First-principles data

Calculations on the transition state of the gas-phase silylation Ir(acac)(cod) + SiH4 → Ir(SiH3)(cod) + Hacac (singlet path, step 1 of 2; Hacac: acetylacetone (enol), acac: acetylacetonate, cod: 1,5-cyclooctadiene) with ωB97X-D3(BJ) yield a scissile Ir–O bond distance of 2.06 Å, a MBO of the Ir–O bond that breaks in the reaction of 0.80, a scissile H–Si bond distance of 1.51 Å, a MBO of the H–Si bond that breaks in the reaction of 0.80, a distance between the Ir and Si atoms that become bonded in the reaction of 2.86 Å and a MBO(Ir–Si) for the bond formed during the reaction of 0.27.
With ωB97X-D3(BJ), we obtain for an intermediate of the gas-phase silylation Ir(acac)(cod) + SiH4 → Ir(SiH3)(cod) + Hacac (singlet, whose only reacting bonds are the old Ir-O and the new Ir-Si; Hacac: acetylacetone (enol), acac: acetylacetonate, cod: 1,5-cyclooctadiene) a scissile Ir–O bond distance of 2.07 Å, a MBO of the Ir–O bond that breaks in the reaction of 0.77, a scissile H–Si bond distance of 2.40 Å, a MBO of the H–Si bond that breaks in the reaction of 0.13, a distance between the Ir and Si atoms that become bonded in the reaction of 2.35 Å and a MBO(Ir–Si) for the bond formed during the reaction of 0.97.